We ran DFT-LDA on a (001)-oriented surface of barium carbonate (BaCO3) [Pnma] (13.3 Å film) and found that its surface energy is 0.65 J/m².
When a (110)-oriented surface of MnFe2Si [Fm-3m] (7.8 Å film) is calculated with DFT-LDA (remark: doubtful: it includes the strain energy of another functional's geometry), the surface energy is 2.90 J/m².
When the (100) surface of NiAl2 [C2/m] (18.9 Å film) is calculated with PET-OMat-S (machine-learned potential), the surface energy is 1.39 J/m².
We ran GGA-PBE on a (10-10)-oriented surface of ZrTi2N3 [P-3m1] (5.4 Å film) and found that its surface energy is 2.57 J/m².
When the (100) surface of FeSeS [Pmn21] (6.9 Å film) is calculated with MACE-MPA-0 (machine-learned potential), the surface energy is 0.98 J/m².
We ran PET-MAD-S 1.6 (machine-learned potential) on a (11-20)-oriented surface of Mg4GaBi [R-3m] (7.0 Å film) and found that its surface energy is 0.70 J/m².
We ran r2SCAN+D4 on a (11-20)-oriented surface of Al2NP [P3m1] (5.2 Å film) (remark: doubtful: it includes the strain energy of another functional's geometry) and found that its surface energy is 0.94 J/m².
When a (010)-oriented surface of Co3Al4 [Cm] (6.8 Å film) is calculated with PET-OMat-S (machine-learned potential), the surface energy is 2.02 J/m².
We ran GGA-PBEsol on a (001)-oriented surface of Ta2WSi6 [C222] (19.7 Å film) (remark: doubtful: it includes the strain energy of another functional's geometry) and found that its surface energy is 2.56 J/m².
When a (11-20)-oriented surface of LaAuO2 [R-3m] (7.8 Å film) is calculated with PW91 (remark: doubtful: it includes the strain energy of another functional's geometry), the surface energy is 0.62 J/m².
We ran PET-OMat-S (machine-learned potential) on a (001)-oriented surface of Ti2MoSi6 [C222] (12.9 Å film) and found that its surface energy is 1.71 J/m².
When a (010)-oriented surface of TiPdSi2 [P21/m] (5.3 Å film) is calculated with GGA-PBEsol, the surface energy is 1.59 J/m².